Calculated properties

According to rSCAN, tetragonal Ni3Mo2Al in P4/mmm, tetragonal has a density of states within about 0.2 eV of the Fermi level of 0.800 states/eV per atom.

At the rVV10 level, orthorhombic Mn3Al2Sn in Cmmm, orthorhombic shows a computed band gap of 0.00 eV.